First-principles data

Formula & Space group & Case & Method & Remark & Result \\
\hline
ScRh6P4 & P-6 & r2SCAN lattice parameters and atomic positions & r2SCAN+SOC & - & product of bulk resistivity and electron mean free path for current along a, with constant mean free path 62.0 ×10⁻¹⁶ Ω m²; (ρ₀λ)_c, constant mean free path 16.9 ×10⁻¹⁶ Ω m²; ratio λ/⟨σ⟩ of mean free path to direction-averaged conductivity (constant λ) 32.8 ×10⁻¹⁶ Ω m² \\
α-cristobalite SiO2(101) with 4.9 single silanols per nm² & - & O atom (in C3H10NOSi; bonded to H and Si; accepting an H bond from O, donating an H bond to O) of the adsorbed product of the step O-SiMe2(NMe2)* + H2O → O-SiMe(NMe2)(OH)* + CH4 (earlier: SiMe2(NMe2)2 binds at O-H and loses NMe2 as HNMe2), coverage 0.61 per nm² & r2SCAN ΔSCF on r2SCAN+rVV10 geometries & not checked against measurements; the product may have lower forms & O 1s XPS peak shift in binding energy, referenced to O with 2 bonded H neighbours in H2O vapour -1.72 eV; ΔBE_initial(O 1s) vs. O bonded to 2 H in H2O(g) 0.51 eV; final-state effect on the O 1s core-electron binding energy shift from O bonded to 2 H in gaseous H2O -2.23 eV \\
gas-phase reaction SiH2Cl2 → SiCl2 + H2 & - & - & PBE0-D3(BJ) & the same calculation in ωB97M-V missed its lab check & one-step activation enthalpy at 298 K 293.6 kJ/mol; ΔS‡ (298 K, 1 bar), one step 7 J/(mol K) \\
the gas-phase reaction Ta(OEt)5 → Ta(OH)(OEt)4 + C2H4 & - & - & transition-state theory on r2SCAN-D4//PBE0-D3(BJ) & not checked against measurements & log10(k∞/s⁻¹) at 200 °C -13.4; log10(k∞/s⁻¹) at 300 °C -8.7; log10(k∞/s⁻¹) at 400 °C -5.3 \\
Al/Ir-terminated IrAl(110) with adsorbed CH3I & - & - & rev-vdW-DF2 & - & closest I(ads)–Ir(surf) contact 2.70 Å; adsorbate C–H bond length 1.09 Å; adsorbate C–I bond length 2.18 Å \\
gaseous SnHCl2 & - & name: dichlorohydridotin & ωB97M-V//ωB97X-D3(BJ) & - & Sn 5p component of the MO emptied upon vertical ionization 38 %; Cl 3p component of the MO emptied upon vertical ionization 26 %; Sn 5s component of the MO emptied upon vertical ionization 21 %; H 1s component of the MO emptied upon vertical ionization 10 %; share of the vertical-ionization hole orbital not accounted for by the isolated atoms' occupied shells 4 %; r_rms (ionized orbital, vertical ionization) 1.9 Å \\
cyclo[C(CH2CH3)(O)CHCHCHCH](ad) → C5H4Et(ad) + O(ad) on ruthenium (0001) & - & - & rev-vdW-DF2 & - & d(C–O) at the transition state for the bond being cleaved 1.80 Å; ν‡ (magnitude of the imaginary frequency, fixed slab) 383 cm^-1; q_ads(TS), net Bader charge -0.94 e; zero-point vibrational energy correction to the forward reaction barrier -0.04 eV \\
GaN (P63mc) with Be on 6.25% of the Ga sites (2.7×10²¹ cm⁻³) & - & periodic array of neutral dopants, at the undoped r2SCAN lattice, no spin-orbit coupling & TASK on r2SCAN geometries & not checked against measurements & host-core-aligned shift of the valence band maximum (VBM) with doping 0.148 eV; Bloch spectral weight of the VB edge 92 %; projection of the VBM state onto Be 0.8 %; CBM shift upon doping, with host-core alignment 0.180 eV; CBM spectral weight 99 %; Be contribution to the conduction band minimum 0.8 % \\
neutral Co atom interacting with a neutral Re atom in vacuum & - & lowest electronic state found, unrestricted calculation & scalar-relativistic MP2 & unlike r2SCAN's & twice the total spin projection (2S_z) at 1.2 Å 4; twice the total spin projection (2S_z) at 1.5 Å 0.00; twice the total spin projection (2S_z) at 1.8 Å 2 \\
reaction AsCl2(SH)(g) + e⁻ → AsCl(SH)⁻(g) + Cl(g) & - & - & CCSD(T)//ωB97X-D3(BJ) & not checked against measurements & thermochemical onset at 0 K 1.24 eV \\
the gas-phase reaction CH3CH2OH + SiCl(OSiH3)3 → HCl + Si(OSiH3)3(OCH2CH3) & - & second reactant: a molecular model of a chloride; surface modeled: silica & transition-state theory with Eckart tunneling on ωB97M-V//ωB97X-D3(BJ) & not checked against measurements & log10 of the ratio of reaction rate to collision rate at 100 °C in the high-pressure limit -14.3; log10 of the ratio of reaction rate to collision rate at 200 °C in the high-pressure limit -12.9; log10 of the ratio of reaction rate to collision rate at 300 °C in the high-pressure limit -11.9; log10 of the ratio of reaction rate to collision rate at 400 °C in the high-pressure limit -11.2 \\
Ge–H bond cleavage by H2O in the GeH(SiH3)2–H cluster model of SiGe in aqueous solution & - & extra explicit H2O: 3, medium: pure water, mechanism: direct with no adduct & DLPNO-CCSD(T)/CBS//B3LYP-D4 plus ωB97M-V/SMD solvation & this method missed its lab check & Gibbs free energy of the reactant complex relative to the separated reactants at 25 °C 23.9 kJ/mol; Gibbs free energy of activation for Ge–O bond formation, Ge–H bond cleavage and 4 H transfers at 25 °C relative to the separated reactants 210.4 kJ/mol; ΔG(separated reactants → product complex) at 25 °C 33.3 kJ/mol \\
reaction Ti(CH3CH(CH3)O)2(NH)* → Ti(CH3CH(CH3)O)(NH)* + CH3CH(CH3)O* on N/Ti-terminated TiN(100) & - & - & rev-vdW-DF2 & this method puts whole depositions too far uphill & ΔrE for separately adsorbed species 1.16 eV \\
bare Mo(110) slab & - & reaction PhSH → SPh* + H* (by S-H scission; PhSH = benzenethiol), surface cell area 1.12 nm², p = 10 Pa & transition-state theory on optB88-vdW//r2SCAN+rVV10 & r2SCAN+rVV10 missed its lab check on sticking probabilities; an upper limit; no saddle was found & log10 of the site-normalized net reaction rate in s⁻¹ at 150 °C, with competing channels neglected 4.4; log10 of the site-normalized net reaction rate in s⁻¹ at 250 °C, with competing channels neglected 4.3; log10 of the site-normalized net reaction rate in s⁻¹ at 350 °C, with competing channels neglected 4.3; log10 of the site-normalized net reaction rate in s⁻¹ at 450 °C, with competing channels neglected 4.3 \\
the reaction AlH2* → AlH* + H* on Al/Rh-terminated RhAl(110) & - & - & optB88-vdW//rev-vdW-DF2 & the same calculation in rev-vdW-DF2 missed its lab check & activation energy from the adsorbed reactant 0.05 eV \\
product complex of the gas-phase protolysis IrF6 + HN(CH3)2 → Ir(N(CH3)2)F5 + HF & - & spin quartet & r2SCAN-D4//ωB97X-D3(BJ) & not checked against measurements; strong spin-orbit coupling is left out & H − H(separated reactants) at 298 K -157.8 kJ/mol \\